Formula	Space group	Theory	Result
Ag31Pb2Cu16O4(PO4)15	P1, triclinic	r²SCAN	mass density 6.27 g/cm^3; decomposition energy ΔEd (compound minus competing phases) 97 meV/atom; cohesive energy 4.25 eV/atom
In2V3Cl8	R-3m, rhombohedral	r2SCAN+rVV10	mass density 3.22 g/cm^3; decomposition energy ΔEd (compound minus competing phases) 45 meV/atom; cohesive energy 3.85 eV/atom
MoTeO6	C2/c, monoclinic	r2SCAN+U	mass density 5.50 g/cm^3; decomposition energy ΔEd (compound minus competing phases) 24 meV/atom
Li4V2O7	P212121, orthorhombic	r²SCAN	mass density 2.52 g/cm^3; decomposition energy ΔEd (compound minus competing phases) 53 meV/atom; cohesive energy 5.23 eV/atom